First-principles data

[a photodiode's simulation (drift-diffusion, with HSE06's gap and AMSET on r2SCAN's bands)] Cs2CdSnSe4 (space group #121): photodiode saturation current density = 3207.5 A/cm²
[a photodiode's simulation (drift-diffusion, with HSE06's gap and carriers and r2SCAN's spectrum)] Y3GaO6 (space group Cmc21) (remark: for evenly absorbed light, since the calculation absorbs none): photodiode saturation current density = 1508.1 A/cm²
[a photodiode's simulation (drift-diffusion, with HSE06's gap and carriers and r2SCAN+rVV10's spectrum)] ZnIn2SeS3 (space group #10) (remark: for evenly absorbed light, since the calculation absorbs none): photodiode saturation current density = 386.6 A/cm²
[a photodiode's simulation (drift-diffusion, with HSE06's gap and AMSET on r2SCAN's bands)] HfSnO4 (space group Cmmm): photodiode saturation current density = 2673.9 A/cm², photodiode quantum efficiency (QE) at 193 nm = 100 %
[a photodiode's simulation (drift-diffusion, with HSE06's gap and carriers and r2SCAN+rVV10's spectrum)] Hg2ZnS3 (space group Imm2): photodiode saturation current density = 1353.3 A/cm², photodiode quantum efficiency (QE) at 850 nm = 98 %
[a photodiode's simulation (drift-diffusion, with HSE06's gap and AMSET on r2SCAN's bands)] Li3TbP2 (space group #164): photodiode saturation current density = 2732.0 A/cm²
[a photodiode's simulation (drift-diffusion, with HSE06's gap and AMSET on r2SCAN's bands)] CuCd2GaTe4 (space group I-42m): photodiode saturation current density = 7347.2 A/cm², photodiode quantum efficiency (QE) at 470 nm = 100 %